Computed values

BeBiO5P (space group P31, no. 144) by DFT (r2SCAN) -> crystallographic density Dx 5.87 g/cm³, decomposition energy (negative if stable) 40 meV atom⁻¹, cohesive energy Ec 5.21 eV/atom
Hf2LaN10Ta2Y3 (010) (space group Pm, no. 6) by DFT (r2SCAN) -> γ_surf 1.3 J/m²
AsGa2Sb (space group Pmc21, no. 26) by r2SCAN+rVV10 -> ΔHf -0.3 eV/atom
Cu9Nb8O24 (11-2) (space group C2/m, no. 12) by DFT (r2SCAN) -> WF 4.3 eV
MnRu2TiV4 (102) (space group P4/mmm, no. 123) by DFT (r2SCAN) -> γ_surf 2.8 J/m²
Al4CO4 (space group I-4), interstitial He by DFT (r2SCAN) -> binding energy of an extra helium atom to the host lattice -0.67 eV, effective volume of one added helium atom 3.9 Å3, change in total magnetic moment of the cell on adding one He atom 0.00 μ_B
BeCu2GeSe4 (space group I-4, no. 82) by r2SCAN+rVV10 -> rigidity modulus 37 GPa, Young's modulus (Y) 94 GPa
monoclinic As2Se3 by r2SCAN+D4 -> ΔHf -0.1 eV/atom [observed: formation enthalpy = -102.5 kJ/mol (monoclinic, 298.15 K)]
AgCdCuSe4Si (103) (space group I-4, no. 82) by DFT (r2SCAN) -> γ_surf 0.4 J/m²
BGe15Nb31V (space group P1, no. 1) by DFT (r2SCAN) -> ΔHf -0.5 eV/atom
NaBa2Sr2SiS4 (space group I-4) by DFT (r2SCAN) -> rigidity modulus 23 GPa, Young's modulus (Y) 58 GPa
Al2BiSb (110) (space group I-42d, no. 122) by DFT (r2SCAN) (remark: on (110), with the saddle 0.07 eV below the gas) -> DFT-r2SCAN reaction barrier for NH3 dissociation starting from the free molecule and clean surface 0.00 eV
Hg2InLiTe4 (space group I-4, no. 82) by r2SCAN+rVV10 -> atomic volume 34 Å^3/atom
SrTa2Se4 (space group Pbcm), (110) surface by r2SCAN+rVV10 -> WF 4.0 eV
Al2HfN2Ti2 (space group P-3m1, no. 164) by DFT (r2SCAN) -> ΔHf -1.2 eV/atom
Sb2SiZr6 (space group P-62m, no. 189) by DFT (r2SCAN) -> ΔHf -0.8 eV/atom
Y2Pb3O2 (space group I4/mmm) by DFT (r2SCAN) -> bulk modulus 68 GPa
CsC8Te (space group P-1) by r2SCAN+rVV10 -> crystallographic density Dx 3.11 g/cm³, decomposition energy (negative if stable) 61 meV atom⁻¹, cohesive energy Ec 6.66 eV/atom, density of states at the Fermi energy 0.14 per eV per atom
SrNiP2O7 (space group P21/c) by r2SCAN+U -> theoretical band gap 3.9 eV
InLa3O6 (space group R-3, no. 148) by DFT (r2SCAN) -> atomic volume 17 Å^3/atom
CuErO6Y2 (space group P-1, no. 2), neutral V_{O} center by DFT (r2SCAN) (remark: 4f moments left out) -> change in total cell magnetization due to one vacancy 2 μ_B
As7Ni12Tm2 (space group P-6, no. 174) by DFT (r2SCAN) -> crystallographic density Dx 9.26 g/cm³, decomposition energy (negative if stable) -5 meV atom⁻¹, density of states at the Fermi energy 0.52 per eV per atom
Al2Cs3F6H3 (space group P63/m, no. 176), wavelength: 157, thickness: 1000, diameter: 30, bias: 2, gap: G0W0, bands: semilocal by AMSET (on r2SCAN's bands) -> photodiode electron mobility μn 8.7 cm²/(V s), hole drift mobility in the photodiode 0.0 cm²/(V s)
C12CsMo3O6Ti12 (space group P-62m, no. 189) by DFT (r2SCAN) -> total magnetic moment per atom 0.0 μB per atom